transition-state theory on optB88-vdW//r2SCAN+rVV10 run on bare copper(111), HfCl4 adsorbed on a full inhibitor layer of diethyl sulfide (bound by Et2S → C4H9S* + ½ H2; 2.7 per nm²), less one molecule per cell,, surface cell area 1.48 nm² (remark: not checked against measurements; with estimated vibrations) finished: Arrhenius activation energy of molecular desorption at 250 °C = 1.17 eV, lg(k_des/s⁻¹), molecular desorption, T = 150 °C = 2.9, lg(k_des/s⁻¹), molecular desorption, T = 250 °C = 5.6, lg(k_des/s⁻¹), molecular desorption, T = 350 °C = 7.4
CCSD(T)//ωB97X-D3(BJ) run on electron-induced dipolar dissociation of gaseous ZrO(OH) into O⁻ and Zr(OH)⁺ (remark: not checked against measurements) finished: 0 K thermochemical threshold energy = 12.61 eV
r2SCAN+rVV10 run on a single Mo adatom on two layers of pseudomorphic W on Mo(110) (remark: the added element's arrangement is assumed) finished: nearest-neighbour distance to W at the preferred adsorption site = 2.44 Å, zad − z_top(clean) at the lowest-energy site = 1.85 Å, atoms-in-molecules (AIM) charge at the lowest-energy site = -0.09 e, abs(ms) of the adatom from Hirshfeld partitioning, lowest-energy adsorption site = 0.00 Bohr magnetons
r2SCAN+rVV10//rev-vdW-DF2 run on the reaction CH3CNCH2* → CH2CNCH2* + H* on Al/Rh-terminated RhAl(110) (remark: not checked against measurements) finished: reaction energy for separately adsorbed reactants and products = -0.30 eV
ωB97M-V/SMD//B3LYP-D4 with 12 explicit outer waters run on acid dissociation [Ge(C2O4)(OH)2(H2O)2] ⇌ [Ge(C2O4)(OH)3(H2O)]⁻ + H⁺ in water, ligand, in any protonation state: oxalate (remark: this method missed its lab check; the method's mean absolute error on like measurements is 1.6 log units) finished: pKa (25 °C) = 1.4, standard reaction free energy ΔG° at 25 °C = 8.0 kJ mol⁻¹
HSE06 ΔSCF on r2SCAN geometries run on amorphous indium gallium zinc oxide with an atomic ratio of In:Ga:Zn = 1:2:1, O atom (of those within 4 Å) whose 1s level changes most at an O vacancy holding one H (charge -1; with two electrons trapped on metals) (remark: not checked against measurements; a learned potential made the glass; without the cell's charged background, about 0.2 eV higher per unit of positive charge; some sites may ionize in a larger cell; some sites aren't minima in HSE06; some sites include a lasting rearrangement of the glass; most sites are probably less stable than at charge +1) finished: mean O 1s core-level binding-energy shift over 12 sites (relative to the O mean in the defect-free film) = -0.30 eV, Eb(O 1s, lowest of 12 sites) − Eb(O 1s, defect-free film mean) = -1.02 eV, highest O 1s core-level shift among 12 sites, relative to the mean O 1s binding energy of the defect-free film = 0.30 eV
rev-vdW-DF2 run on EtCp-covered Ru(10-11), supercell area of 0.93 nm² (remark: a forced packing, past saturation) finished: Φ at 4.3 adsorbates per nm² = 3.54 eV, Bader net charge per adsorbed species (mean) at 4.3/nm² = -0.46 e
r2SCAN+rVV10//rev-vdW-DF2 run on NO adsorbed on Ni/Si-terminated NiSi(010) (axes b < a < c) (remark: the same calculation in rev-vdW-DF2 missed its lab check) finished: adsorption energy (negative values indicate binding) = -2.76 eV, formation energy relative to NH3(g), H2O(g) and H2(g) = 1.70 eV